Relaxed structures from a DFT study of these cases:
- HfCl4 adsorbed on a full inhibitor layer of p-toluidine (bound by toluidine → C7H8N* + ½ H2; 1.9 per nm²) on bare Ru(0001)
- the reaction HfCl4 → HfCl3* + Cl* at a full inhibitor layer of p-toluidine (bound by toluidine → C7H8N* + ½ H2; 1.9 per nm²) on bare Ru(0001)
- HfCl4 adsorbed on a full inhibitor layer of p-toluidine (bound by toluidine → C7H8N* + ½ H2; 1.9 per nm²), less one molecule per cell, on bare Ru(0001)
- the reaction HfCl4 → HfCl3* + Cl* at a full inhibitor layer of p-toluidine (bound by toluidine → C7H8N* + ½ H2; 1.9 per nm²), less one molecule per cell, on bare Ru(0001)

They can include metastable forms and reference structures, such as a clean host or a free molecule. Learned potentials proposed many of the starting structures, and made any amorphous part.

A slab (C21Cl4H24HfN3Ru100), relaxed in r2SCAN+rVV10 with the first 50 atoms held:
153
Lattice="13.485 0 0 -6.7425 11.6784 0 0 0 27.5" pbc="T T F"
Ru 0 1.557 6
Ru 2.697 1.557 6
Ru 5.394 1.557 6
Ru 8.091 1.557 6
Ru 10.788 1.557 6
Ru -1.349 3.893 6
Ru 1.348 3.893 6
Ru 4.045 3.893 6
Ru 6.742 3.893 6
Ru 9.439 3.893 6
Ru -2.697 6.229 6
Ru 0 6.229 6
Ru 2.697 6.229 6
Ru 5.394 6.229 6
Ru 8.091 6.229 6
Ru -4.046 8.564 6
Ru -1.349 8.564 6
Ru 1.348 8.564 6
Ru 4.045 8.564 6
Ru 6.742 8.564 6
Ru -5.394 10.9 6
Ru -2.697 10.9 6
Ru 0 10.9 6
Ru 2.697 10.9 6
Ru 5.394 10.9 6
Ru 1.348 0.779 8.126
Ru 4.045 0.779 8.126
Ru 6.742 0.779 8.126
Ru 9.439 0.779 8.126
Ru 12.136 0.779 8.126
Ru 0 3.114 8.126
Ru 2.697 3.114 8.126
Ru 5.394 3.114 8.126
Ru 8.091 3.114 8.126
Ru 10.788 3.114 8.126
Ru -1.349 5.45 8.126
Ru 1.348 5.45 8.126
Ru 4.045 5.45 8.126
Ru 6.742 5.45 8.126
Ru 9.439 5.45 8.126
Ru -2.697 7.786 8.126
Ru 0 7.786 8.126
Ru 2.697 7.786 8.126
Ru 5.394 7.786 8.126
Ru 8.091 7.786 8.126
Ru -4.046 10.121 8.126
Ru -1.349 10.121 8.126
Ru 1.348 10.121 8.126
Ru 4.045 10.121 8.126
Ru 6.742 10.121 8.126
Ru 8.094 1.565 10.219
Ru 1.353 3.89 10.24
Ru 9.442 3.893 10.242
Ru 0.005 6.222 10.218
Ru -1.351 8.559 10.25
Ru -5.401 10.899 10.222
Ru 0.005 10.895 10.248
Ru 5.394 10.897 10.245
Ru 0.001 1.552 10.259
Ru 2.701 1.553 10.27
Ru 5.383 1.564 10.261
Ru 10.79 1.562 10.253
Ru -1.342 3.886 10.25
Ru 4.045 3.895 10.257
Ru 6.741 3.887 10.259
Ru -2.692 6.232 10.262
Ru 2.698 6.231 10.255
Ru 5.394 6.229 10.271
Ru 8.088 6.227 10.256
Ru -4.049 8.561 10.254
Ru 1.359 8.565 10.251
Ru 4.048 8.562 10.255
Ru 6.747 8.564 10.257
Ru -2.701 10.906 10.266
Ru 2.694 10.902 10.262
Ru 1.342 0.817 12.318
Ru 6.731 0.768 12.274
Ru 9.489 0.777 12.318
Ru 12.14 0.802 12.295
Ru -0.019 3.102 12.293
Ru 2.728 3.144 12.284
Ru 10.812 3.096 12.29
Ru 5.355 3.15 12.31
Ru -1.372 5.41 12.315
Ru 1.37 5.433 12.35
Ru 4.079 5.445 12.304
Ru 6.728 5.479 12.303
Ru 9.403 5.466 12.278
Ru 8.075 7.735 12.306
Ru -2.717 7.771 12.346
Ru 0.003 7.805 12.293
Ru 2.745 7.795 12.303
Ru 5.374 7.757 12.302
Ru -4.032 10.116 12.302
Ru -1.345 10.114 12.283
Ru 4.051 10.081 12.28
Ru 4.055 0.795 12.382
Ru 8.106 3.144 12.368
Ru 1.375 10.116 12.35
Ru 6.708 10.106 12.375
C 6.876 2.167 14.321
C 8.186 0.036 14.427
C 6.915 0.725 14.373
C 9.312 2.26 14.444
C -0.04 4.842 14.404
C -1.398 6.929 14.42
C 1.088 7.012 14.38
N -2.586 7.595 14.449
C -0.172 7.699 14.411
C -5.367 9.513 14.384
C -4.129 10.251 14.437
C -6.659 11.58 14.386
C 2.568 0.008 14.489
C 1.299 0.684 14.462
C 9.396 0.822 14.475
C 8.062 2.965 14.515
C -1.325 5.485 14.459
C 1.194 5.579 14.492
C 6.832 10.146 14.521
N 1.435 10.352 14.462
H 5.937 2.654 14.593
H 6.054 0.141 14.683
H 12.65 0.418 14.681
N 3.738 0.744 14.698
H 3.48 1.735 14.704
H 10.207 2.809 14.748
H -0.001 3.79 14.7
H -3.334 6.959 14.729
H 1.971 7.587 14.672
H 8.173 8.457 14.663
H -0.199 8.707 14.806
H -3.256 9.735 14.815
H 2.346 10.01 14.767
H 10.282 0.364 14.903
H 1.246 1.668 14.919
H -2.166 4.944 14.883
H 2.448 3.921 15.013
H 7.067 4.803 15.036
H 3.284 5.468 15.019
H 5.701 8.389 15.045
H 4.76 9.883 15.039
H 8.834 4.88 15.121
C 7.965 4.238 15.306
C 2.333 4.98 15.256
C 5.739 9.457 15.286
H 2.169 5.056 16.337
H 7.913 4.012 16.378
H 5.899 9.564 16.365
Cl -1.541 10.041 16.504
Cl 4.531 3.086 16.572
Hf 4.732 0.677 16.763
Cl 6.813 1.006 17.832
Cl 2.927 0.42 18.197

A slab (C21Cl4H24HfN3Ru100), relaxed in r2SCAN+rVV10 with the first 50 atoms held:
153
Lattice="13.485 0 0 -6.7425 11.6784 0 0 0 27.5" pbc="T T F"
Ru 0 1.557 6
Ru 2.697 1.557 6
Ru 5.394 1.557 6
Ru 8.091 1.557 6
Ru 10.788 1.557 6
Ru -1.349 3.893 6
Ru 1.348 3.893 6
Ru 4.045 3.893 6
Ru 6.742 3.893 6
Ru 9.439 3.893 6
Ru -2.697 6.229 6
Ru 0 6.229 6
Ru 2.697 6.229 6
Ru 5.394 6.229 6
Ru 8.091 6.229 6
Ru -4.046 8.564 6
Ru -1.349 8.564 6
Ru 1.348 8.564 6
Ru 4.045 8.564 6
Ru 6.742 8.564 6
Ru -5.394 10.9 6
Ru -2.697 10.9 6
Ru 0 10.9 6
Ru 2.697 10.9 6
Ru 5.394 10.9 6
Ru 1.348 0.779 8.126
Ru 4.045 0.779 8.126
Ru 6.742 0.779 8.126
Ru 9.439 0.779 8.126
Ru 12.136 0.779 8.126
Ru 0 3.114 8.126
Ru 2.697 3.114 8.126
Ru 5.394 3.114 8.126
Ru 8.091 3.114 8.126
Ru 10.788 3.114 8.126
Ru -1.349 5.45 8.126
Ru 1.348 5.45 8.126
Ru 4.045 5.45 8.126
Ru 6.742 5.45 8.126
Ru 9.439 5.45 8.126
Ru -2.697 7.786 8.126
Ru 0 7.786 8.126
Ru 2.697 7.786 8.126
Ru 5.394 7.786 8.126
Ru 8.091 7.786 8.126
Ru -4.046 10.121 8.126
Ru -1.349 10.121 8.126
Ru 1.348 10.121 8.126
Ru 4.045 10.121 8.126
Ru 6.742 10.121 8.126
Ru 8.093 1.565 10.218
Ru 1.354 3.891 10.24
Ru 9.442 3.895 10.242
Ru 0.006 6.221 10.219
Ru -5.401 10.897 10.218
Ru 5.393 10.896 10.243
Ru -0.001 1.554 10.253
Ru 2.707 1.555 10.265
Ru 5.384 1.563 10.265
Ru 10.789 1.563 10.251
Ru -1.342 3.889 10.25
Ru 4.045 3.896 10.259
Ru 6.741 3.888 10.258
Ru -2.693 6.233 10.263
Ru 2.696 6.23 10.256
Ru 5.394 6.229 10.272
Ru 8.087 6.227 10.256
Ru -4.049 8.561 10.254
Ru -1.351 8.56 10.252
Ru 1.359 8.565 10.251
Ru 4.049 8.561 10.256
Ru 6.748 8.564 10.255
Ru -2.701 10.907 10.268
Ru 0.004 10.897 10.251
Ru 2.693 10.901 10.26
Ru 1.34 0.813 12.292
Ru 6.733 0.771 12.28
Ru 9.487 0.778 12.308
Ru 12.141 0.797 12.29
Ru -0.017 3.1 12.289
Ru 2.731 3.142 12.283
Ru 10.815 3.097 12.29
Ru 5.356 3.15 12.313
Ru -1.369 5.415 12.312
Ru 4.08 5.446 12.305
Ru 6.726 5.48 12.303
Ru 9.402 5.469 12.278
Ru 8.076 7.736 12.308
Ru 0.005 7.805 12.29
Ru 2.746 7.794 12.305
Ru 5.376 7.756 12.303
Ru -4.035 10.116 12.298
Ru -1.346 10.118 12.287
Ru 4.048 10.079 12.278
Ru 4.049 0.793 12.394
Ru 8.107 3.148 12.367
Ru 1.374 5.425 12.367
Ru -2.709 7.773 12.352
Ru 1.374 10.121 12.351
Ru 6.7 10.107 12.387
C 6.904 2.207 14.338
C 8.187 0.065 14.42
C 1.234 0.661 14.414
C 6.923 0.766 14.385
C 9.339 2.278 14.432
C -0.005 4.833 14.427
C -1.353 6.931 14.424
C 1.136 6.99 14.386
C -0.121 7.689 14.412
C -5.394 9.489 14.385
C -4.163 10.241 14.427
C 6.77 11.536 14.373
C 2.511 0.001 14.46
C 9.407 0.838 14.461
C 8.097 2.995 14.516
C -1.287 5.487 14.461
C 1.234 5.559 14.519
N -2.536 7.611 14.459
C 6.801 10.108 14.534
N 1.434 10.378 14.459
H 5.966 2.691 14.617
H 12.593 0.366 14.677
N 3.666 0.726 14.728
H 3.425 1.721 14.72
H 10.243 2.817 14.729
H 0.019 3.782 14.723
H -3.286 6.983 14.749
H 2.023 7.565 14.671
H 8.158 8.433 14.664
H 6.059 0.232 14.759
H -0.137 8.701 14.799
H -3.283 9.746 14.821
H 2.347 10.035 14.757
H 10.292 0.369 14.88
H 1.169 1.638 14.882
H -2.134 4.95 14.878
H 2.486 3.892 15.046
H 7.117 4.843 15.027
H 3.33 5.438 15.026
H 5.685 8.338 15.049
H 8.883 4.923 15.068
H 4.733 9.826 15.054
C 8.021 4.282 15.287
C 2.378 4.956 15.279
C 5.716 9.405 15.296
H 7.999 4.081 16.365
H 2.222 5.049 16.36
H 5.881 9.509 16.375
Cl -1.399 10.197 16.534
Cl 4.653 2.856 16.734
Hf 4.221 0.526 17.024
Cl 1.993 0.136 17.585
Cl 5.12 0.615 19.189

A slab (C21H24N3Ru100), relaxed in r2SCAN+rVV10 with the first 50 atoms held:
148
Lattice="13.485 0 0 -6.7425 11.6784 0 0 0 25" pbc="T T F"
Ru 0 1.557 6
Ru 2.697 1.557 6
Ru 5.394 1.557 6
Ru 8.091 1.557 6
Ru 10.788 1.557 6
Ru -1.349 3.893 6
Ru 1.348 3.893 6
Ru 4.045 3.893 6
Ru 6.742 3.893 6
Ru 9.439 3.893 6
Ru -2.697 6.229 6
Ru 0 6.229 6
Ru 2.697 6.229 6
Ru 5.394 6.229 6
Ru 8.091 6.229 6
Ru -4.046 8.564 6
Ru -1.349 8.564 6
Ru 1.348 8.564 6
Ru 4.045 8.564 6
Ru 6.742 8.564 6
Ru -5.394 10.9 6
Ru -2.697 10.9 6
Ru 0 10.9 6
Ru 2.697 10.9 6
Ru 5.394 10.9 6
Ru 1.348 0.779 8.126
Ru 4.045 0.779 8.126
Ru 6.742 0.779 8.126
Ru 9.439 0.779 8.126
Ru 12.136 0.779 8.126
Ru 0 3.114 8.126
Ru 2.697 3.114 8.126
Ru 5.394 3.114 8.126
Ru 8.091 3.114 8.126
Ru 10.788 3.114 8.126
Ru -1.349 5.45 8.126
Ru 1.348 5.45 8.126
Ru 4.045 5.45 8.126
Ru 6.742 5.45 8.126
Ru 9.439 5.45 8.126
Ru -2.697 7.786 8.126
Ru 0 7.786 8.126
Ru 2.697 7.786 8.126
Ru 5.394 7.786 8.126
Ru 8.091 7.786 8.126
Ru -4.046 10.121 8.126
Ru -1.349 10.121 8.126
Ru 1.348 10.121 8.126
Ru 4.045 10.121 8.126
Ru 6.742 10.121 8.126
Ru 8.092 1.565 10.222
Ru 1.352 3.893 10.242
Ru 9.439 3.895 10.244
Ru 0.007 6.222 10.222
Ru -5.404 10.897 10.221
Ru 5.393 10.897 10.243
Ru 2.699 1.55 10.262
Ru -0.004 1.555 10.253
Ru 5.389 1.563 10.254
Ru 10.788 1.562 10.253
Ru -1.342 3.889 10.251
Ru 4.046 3.896 10.254
Ru 6.743 3.888 10.257
Ru -2.691 6.23 10.262
Ru 2.695 6.231 10.257
Ru 5.395 6.229 10.27
Ru 8.088 6.229 10.253
Ru -4.048 8.555 10.253
Ru -1.348 8.559 10.255
Ru 1.359 8.564 10.254
Ru 4.047 8.561 10.255
Ru 6.748 8.565 10.258
Ru -2.7 10.903 10.254
Ru 0.006 10.901 10.255
Ru 2.693 10.902 10.261
Ru 1.332 0.814 12.311
Ru 6.724 0.772 12.302
Ru 9.482 0.776 12.309
Ru 12.137 0.802 12.29
Ru -0.018 3.1 12.29
Ru 2.73 3.137 12.278
Ru 10.814 3.1 12.29
Ru 5.355 3.151 12.305
Ru -1.368 5.414 12.31
Ru 4.083 5.446 12.302
Ru 6.729 5.477 12.301
Ru 9.402 5.468 12.278
Ru 8.083 7.733 12.307
Ru 0.006 7.806 12.3
Ru 2.75 7.797 12.308
Ru 5.378 7.756 12.303
Ru -4.029 10.104 12.299
Ru -1.347 10.12 12.282
Ru 4.055 10.081 12.278
Ru 4.041 0.799 12.354
Ru 8.104 3.145 12.374
Ru 1.377 5.424 12.376
Ru -2.709 7.765 12.353
Ru 1.377 10.115 12.352
Ru 6.711 10.111 12.372
C 8.173 0.03 14.429
C 2.636 0.05 14.428
C 6.889 0.696 14.423
C 6.839 2.134 14.388
C 9.278 2.269 14.425
C 0.03 4.842 14.426
C -1.354 6.92 14.429
C 1.135 7.02 14.386
C -0.134 7.698 14.422
C -5.265 9.524 14.386
C -4.042 10.283 14.421
C -6.599 11.57 14.426
C 1.342 0.696 14.456
N 3.809 0.746 14.48
C 9.379 0.829 14.454
C 8.02 2.957 14.522
C -1.266 5.477 14.455
C 1.256 5.587 14.523
N -2.544 7.588 14.478
C 6.919 10.136 14.52
N 1.449 10.344 14.48
H 12.701 0.384 14.724
H 3.616 1.716 14.733
H 5.891 2.599 14.671
H 10.169 2.828 14.72
H 0.067 3.791 14.722
H -3.287 6.936 14.732
H 2.013 7.609 14.668
H 8.291 8.47 14.668
H 2.386 10.028 14.731
H 6.03 0.163 14.816
H -0.164 8.708 14.816
H -3.152 9.805 14.815
H 10.275 0.382 14.875
H 1.284 1.696 14.877
H -2.102 4.926 14.876
H 7.032 4.802 15.036
H 3.348 5.52 15.039
H 5.816 8.358 15.037
H 2.538 3.953 15.086
H 8.793 4.884 15.085
H 4.863 9.841 15.084
C 7.934 4.24 15.301
C 2.41 5.019 15.303
C 5.851 9.421 15.301
H 7.915 4.037 16.379
H 2.243 5.136 16.381
H 6.036 9.507 16.379

A slab (C21Cl4H24HfN3Ru100), relaxed in r2SCAN+rVV10 with the first 50 atoms held:
153
Lattice="13.485 0 0 -6.7425 11.6784 0 0 0 27.5" pbc="T T F"
Ru 0 1.557 6
Ru 2.697 1.557 6
Ru 5.394 1.557 6
Ru 8.091 1.557 6
Ru 10.788 1.557 6
Ru -1.349 3.893 6
Ru 1.348 3.893 6
Ru 4.045 3.893 6
Ru 6.742 3.893 6
Ru 9.439 3.893 6
Ru -2.697 6.229 6
Ru 0 6.229 6
Ru 2.697 6.229 6
Ru 5.394 6.229 6
Ru 8.091 6.229 6
Ru -4.046 8.564 6
Ru -1.349 8.564 6
Ru 1.348 8.564 6
Ru 4.045 8.564 6
Ru 6.742 8.564 6
Ru -5.394 10.9 6
Ru -2.697 10.9 6
Ru 0 10.9 6
Ru 2.697 10.9 6
Ru 5.394 10.9 6
Ru 1.348 0.779 8.126
Ru 4.045 0.779 8.126
Ru 6.742 0.779 8.126
Ru 9.439 0.779 8.126
Ru 12.136 0.779 8.126
Ru 0 3.114 8.126
Ru 2.697 3.114 8.126
Ru 5.394 3.114 8.126
Ru 8.091 3.114 8.126
Ru 10.788 3.114 8.126
Ru -1.349 5.45 8.126
Ru 1.348 5.45 8.126
Ru 4.045 5.45 8.126
Ru 6.742 5.45 8.126
Ru 9.439 5.45 8.126
Ru -2.697 7.786 8.126
Ru 0 7.786 8.126
Ru 2.697 7.786 8.126
Ru 5.394 7.786 8.126
Ru 8.091 7.786 8.126
Ru -4.046 10.121 8.126
Ru -1.349 10.121 8.126
Ru 1.348 10.121 8.126
Ru 4.045 10.121 8.126
Ru 6.742 10.121 8.126
Ru -0.009 1.556 10.25
Ru -1.347 3.888 10.242
Ru 1.341 3.903 10.239
Ru 4.035 3.89 10.215
Ru 6.751 3.892 10.244
Ru 9.432 3.897 10.25
Ru 0.006 6.223 10.227
Ru 1.351 8.57 10.234
Ru 4.064 8.569 10.244
Ru -5.397 10.895 10.228
Ru -0.001 10.889 10.243
Ru 2.698 10.901 10.244
Ru 5.4 10.901 10.244
Ru 2.701 1.564 10.258
Ru 5.404 1.569 10.291
Ru 8.074 1.568 10.283
Ru 10.783 1.557 10.254
Ru -2.69 6.227 10.264
Ru 2.686 6.228 10.253
Ru 5.399 6.235 10.254
Ru 8.098 6.234 10.263
Ru -4.044 8.563 10.26
Ru -1.353 8.564 10.26
Ru 6.748 8.572 10.25
Ru -2.702 10.912 10.266
Ru 2.733 7.743 12.241
Ru 1.326 0.812 12.298
Ru 9.457 0.802 12.285
Ru 12.113 0.806 12.287
Ru -0.027 3.096 12.296
Ru 2.669 3.143 12.267
Ru 10.782 3.083 12.268
Ru -1.375 5.392 12.333
Ru 4.059 5.461 12.288
Ru 6.75 5.493 12.301
Ru 9.414 5.451 12.283
Ru -2.696 7.77 12.347
Ru 0.003 7.794 12.293
Ru 5.399 7.793 12.288
Ru 8.095 7.763 12.298
Ru -4.025 10.102 12.339
Ru -1.315 10.12 12.296
Ru 1.44 10.109 12.324
Ru 4.002 10.107 12.328
Ru 6.785 0.707 12.35
Ru 4.015 0.834 12.357
Ru 8.115 3.106 12.383
Ru 5.372 3.161 12.368
Ru 1.367 5.446 12.4
Ru 6.72 10.131 12.381
N 2.78 9.893 14.063
Cl 5.398 4.776 14.286
H 2.741 8.911 14.333
C 2.597 0.094 14.449
C 1.245 0.602 14.447
C -0.254 4.681 14.394
C -1.392 6.896 14.429
C -0.095 7.551 14.419
C -5.048 9.476 14.406
H 10.348 0.758 14.452
N 3.641 1.004 14.524
C -1.461 5.453 14.472
C 1.09 6.72 14.459
N -2.519 7.66 14.472
C 7.07 9.942 14.537
C -3.911 10.354 14.467
C 6.872 11.353 14.462
C 1.047 5.296 14.55
Cl -0.246 11.299 14.641
H 3.181 1.911 14.67
Hf 5.659 1.913 14.663
H -0.332 3.623 14.664
H -3.303 7.067 14.748
H -4.875 8.442 14.7
H 12.657 0.062 14.803
H -2.372 4.992 14.843
H 2.012 7.175 14.814
H -2.971 9.967 14.839
H 1.082 1.575 14.901
Cl 7.977 2.901 14.879
H 6.136 8.036 14.925
H -0.052 8.533 14.881
H 2.21 3.55 15.008
H 5.081 9.442 15.19
H 3.037 5.071 15.35
C 6.1 9.072 15.289
C 2.802 10.613 15.275
C 9.978 0.254 15.353
C 2.07 4.573 15.377
H 1.745 4.505 16.422
H 2.051 8.955 16.428
H 6.356 9.058 16.356
C 2.392 9.986 16.459
C 9.985 0.932 16.561
H 10.32 1.965 16.582
Cl 5.03 2.589 16.887
C 9.556 0.324 17.739
C 2.395 10.673 17.662
H 2.061 10.166 18.562
C 9.511 1.085 19.03
H 8.587 1.667 19.1
H 10.342 1.787 19.108
H 9.544 0.416 19.89

A slab (C21Cl4H24HfN3Ru100), relaxed in r2SCAN+rVV10 with the first 50 atoms held:
153
Lattice="13.485 0 0 -6.7425 11.6784 0 0 0 27.5" pbc="T T F"
Ru 0 1.557 6
Ru 2.697 1.557 6
Ru 5.394 1.557 6
Ru 8.091 1.557 6
Ru 10.788 1.557 6
Ru -1.349 3.893 6
Ru 1.348 3.893 6
Ru 4.045 3.893 6
Ru 6.742 3.893 6
Ru 9.439 3.893 6
Ru -2.697 6.229 6
Ru 0 6.229 6
Ru 2.697 6.229 6
Ru 5.394 6.229 6
Ru 8.091 6.229 6
Ru -4.046 8.564 6
Ru -1.349 8.564 6
Ru 1.348 8.564 6
Ru 4.045 8.564 6
Ru 6.742 8.564 6
Ru -5.394 10.9 6
Ru -2.697 10.9 6
Ru 0 10.9 6
Ru 2.697 10.9 6
Ru 5.394 10.9 6
Ru 1.348 0.779 8.126
Ru 4.045 0.779 8.126
Ru 6.742 0.779 8.126
Ru 9.439 0.779 8.126
Ru 12.136 0.779 8.126
Ru 0 3.114 8.126
Ru 2.697 3.114 8.126
Ru 5.394 3.114 8.126
Ru 8.091 3.114 8.126
Ru 10.788 3.114 8.126
Ru -1.349 5.45 8.126
Ru 1.348 5.45 8.126
Ru 4.045 5.45 8.126
Ru 6.742 5.45 8.126
Ru 9.439 5.45 8.126
Ru -2.697 7.786 8.126
Ru 0 7.786 8.126
Ru 2.697 7.786 8.126
Ru 5.394 7.786 8.126
Ru 8.091 7.786 8.126
Ru -4.046 10.121 8.126
Ru -1.349 10.121 8.126
Ru 1.348 10.121 8.126
Ru 4.045 10.121 8.126
Ru 6.742 10.121 8.126
Ru 8.086 1.56 10.239
Ru -1.345 3.887 10.247
Ru 1.34 3.898 10.238
Ru 4.041 3.886 10.227
Ru 9.439 3.901 10.244
Ru 0.007 6.225 10.226
Ru 2.691 6.222 10.249
Ru 5.398 6.229 10.238
Ru 1.347 8.574 10.235
Ru -5.398 10.899 10.232
Ru -0.01 10.892 10.226
Ru -0.008 1.554 10.257
Ru 2.695 1.556 10.26
Ru 5.402 1.563 10.257
Ru 10.788 1.558 10.253
Ru 6.748 3.889 10.251
Ru -2.692 6.23 10.266
Ru 8.098 6.229 10.263
Ru -4.042 8.561 10.262
Ru -1.351 8.559 10.253
Ru 4.066 8.577 10.257
Ru 6.741 8.574 10.264
Ru -2.7 10.902 10.267
Ru 2.695 10.896 10.26
Ru 5.397 10.9 10.251
Ru 2.701 7.76 12.237
Ru 6.762 0.74 12.288
Ru 1.338 0.821 12.308
Ru 9.432 0.8 12.286
Ru 12.108 0.809 12.298
Ru -0.037 3.098 12.3
Ru 2.712 3.147 12.267
Ru 5.379 3.124 12.284
Ru 10.785 3.084 12.269
Ru -1.375 5.4 12.332
Ru 4.073 5.425 12.299
Ru 9.412 5.448 12.283
Ru 6.731 5.457 12.308
Ru 0.002 7.807 12.301
Ru 5.395 7.755 12.31
Ru 8.116 7.773 12.293
Ru -4.024 10.102 12.339
Ru -1.298 10.147 12.293
Ru 3.986 10.114 12.338
Ru 4.061 0.835 12.386
Ru 8.084 3.105 12.366
Ru 1.364 5.439 12.375
Ru -2.697 7.777 12.352
Ru 6.721 10.124 12.38
Ru 1.402 10.156 12.362
N 2.73 9.928 14.068
Cl 5.37 6.195 14.259
H 2.679 8.947 14.335
C 1.352 0.699 14.447
H 10.077 0.877 14.425
C -0.225 4.714 14.385
C 1.091 6.771 14.447
C -1.392 6.915 14.435
C -0.104 7.586 14.43
C -5.055 9.555 14.422
C -6.54 11.505 14.415
C 2.681 0.129 14.452
C 1.069 5.343 14.526
C -1.443 5.469 14.47
N -2.529 7.663 14.473
C 7.084 10.083 14.539
C -3.884 10.381 14.468
N 3.755 0.987 14.551
H 12.739 0.253 14.745
Hf 5.902 1.472 14.728
H 3.383 1.919 14.736
H -0.285 3.653 14.652
H 8.557 8.516 14.725
Cl 7.984 2.992 14.828
H -3.309 7.066 14.753
H 2.013 7.231 14.799
H -2.955 9.965 14.842
H 1.231 1.68 14.894
H 2.239 3.596 14.946
H -2.343 4.996 14.854
H -0.07 8.577 14.876
H 3.102 5.1 15.213
H 5.095 9.563 15.199
C 9.913 0.303 15.345
C 2.129 4.625 15.306
C 2.863 10.627 15.286
H 6.291 8.276 15.392
C 6.133 9.351 15.445
Cl -0.372 11.242 16.023
Cl 5.033 3.156 16.231
H 1.867 4.576 16.37
H 2.484 8.875 16.478
H 6.305 9.67 16.481
C 2.724 9.935 16.494
C 10.067 0.949 16.56
H 10.293 2.011 16.566
C 2.882 10.583 17.707
C 9.926 0.265 17.768
H 2.763 10.021 18.627
C 10.054 0.984 19.078
H 10.894 1.681 19.069
H 9.153 1.566 19.289
H 10.198 0.285 19.902

A slab (C21Cl4H24HfN3Ru100), relaxed in r2SCAN+rVV10 with the first 50 atoms held:
153
Lattice="13.485 0 0 -6.7425 11.6784 0 0 0 27.5" pbc="T T F"
Ru 0 1.557 6
Ru 2.697 1.557 6
Ru 5.394 1.557 6
Ru 8.091 1.557 6
Ru 10.788 1.557 6
Ru -1.349 3.893 6
Ru 1.348 3.893 6
Ru 4.045 3.893 6
Ru 6.742 3.893 6
Ru 9.439 3.893 6
Ru -2.697 6.229 6
Ru 0 6.229 6
Ru 2.697 6.229 6
Ru 5.394 6.229 6
Ru 8.091 6.229 6
Ru -4.046 8.564 6
Ru -1.349 8.564 6
Ru 1.348 8.564 6
Ru 4.045 8.564 6
Ru 6.742 8.564 6
Ru -5.394 10.9 6
Ru -2.697 10.9 6
Ru 0 10.9 6
Ru 2.697 10.9 6
Ru 5.394 10.9 6
Ru 1.348 0.779 8.126
Ru 4.045 0.779 8.126
Ru 6.742 0.779 8.126
Ru 9.439 0.779 8.126
Ru 12.136 0.779 8.126
Ru 0 3.114 8.126
Ru 2.697 3.114 8.126
Ru 5.394 3.114 8.126
Ru 8.091 3.114 8.126
Ru 10.788 3.114 8.126
Ru -1.349 5.45 8.126
Ru 1.348 5.45 8.126
Ru 4.045 5.45 8.126
Ru 6.742 5.45 8.126
Ru 9.439 5.45 8.126
Ru -2.697 7.786 8.126
Ru 0 7.786 8.126
Ru 2.697 7.786 8.126
Ru 5.394 7.786 8.126
Ru 8.091 7.786 8.126
Ru -4.046 10.121 8.126
Ru -1.349 10.121 8.126
Ru 1.348 10.121 8.126
Ru 4.045 10.121 8.126
Ru 6.742 10.121 8.126
Ru 8.09 1.566 10.23
Ru -1.345 3.885 10.248
Ru 1.343 3.894 10.244
Ru 9.436 3.9 10.249
Ru 0.007 6.222 10.227
Ru 2.692 6.219 10.248
Ru 5.399 6.232 10.231
Ru 1.345 8.574 10.236
Ru 4.061 8.583 10.245
Ru -5.397 10.901 10.23
Ru -0.01 10.88 10.211
Ru 5.399 10.901 10.249
Ru -0.007 1.552 10.257
Ru 2.698 1.556 10.26
Ru 5.398 1.566 10.262
Ru 10.789 1.555 10.255
Ru 4.039 3.891 10.253
Ru 6.748 3.889 10.291
Ru -2.691 6.225 10.262
Ru 8.095 6.226 10.268
Ru -4.042 8.558 10.261
Ru -1.352 8.553 10.252
Ru 6.747 8.581 10.255
Ru -2.695 10.901 10.263
Ru 2.693 10.898 10.26
Ru 2.696 7.765 12.225
Ru 6.775 0.714 12.267
Ru 1.345 0.818 12.316
Ru 9.434 0.801 12.284
Ru 12.109 0.808 12.299
Ru -0.031 3.094 12.302
Ru 2.68 3.143 12.275
Ru 10.784 3.078 12.27
Ru -1.378 5.391 12.333
Ru 9.408 5.445 12.285
Ru 4.062 5.458 12.283
Ru 6.739 5.486 12.311
Ru -2.7 7.766 12.348
Ru -0.003 7.801 12.305
Ru 5.394 7.779 12.283
Ru 8.115 7.774 12.293
Ru -4.014 10.096 12.332
Ru -1.298 10.131 12.289
Ru 3.986 10.112 12.334
Ru 4.06 0.807 12.362
Ru 5.375 3.149 12.355
Ru 8.114 3.097 12.376
Ru 1.362 5.44 12.376
Ru 6.726 10.124 12.377
Ru 1.405 10.153 12.373
N 2.75 9.881 14.068
Cl 5.252 6.417 14.262
H 2.66 8.892 14.299
C 2.743 0.063 14.448
C 1.432 0.676 14.449
C -0.258 4.69 14.381
C -1.428 6.886 14.437
C -0.144 7.565 14.433
C -5.058 9.523 14.399
C -6.485 11.517 14.409
H 10.348 0.72 14.532
N 3.848 0.886 14.542
C 1.034 5.328 14.522
C -1.475 5.441 14.472
C 1.051 6.756 14.454
N -2.567 7.629 14.472
C 7.098 10.088 14.531
C -3.865 10.315 14.461
Hf 6.072 1.157 14.64
H 3.51 1.828 14.727
H -0.312 3.63 14.653
H -3.348 7.025 14.735
H 8.524 8.478 14.698
H 12.81 0.288 14.75
H -2.379 4.963 14.84
H 1.971 7.214 14.808
H -2.948 9.866 14.824
H 1.341 1.658 14.903
Cl 8.179 2.619 14.868
Cl 5.161 3.426 14.872
H -0.117 8.554 14.884
H 2.231 3.602 14.979
H 5.113 9.544 15.202
C 2.078 4.625 15.337
H 3.038 5.134 15.282
C 2.925 10.517 15.318
C 10.132 0.143 15.434
H 6.35 8.324 15.499
C 6.154 9.393 15.473
Cl -0.381 11.068 16.181
H 1.77 4.57 16.389
H 2.343 8.769 16.435
C 2.708 9.79 16.495
H 6.298 9.79 16.485
C 10.363 0.71 16.677
H 10.712 1.736 16.73
C 2.951 10.357 17.734
C 3.407 11.67 17.854
H 2.772 9.77 18.629
C 10.369 0.622 19.196
H 11.178 1.353 19.166
H 9.47 1.146 19.531
H 3.869 11.552 19.952
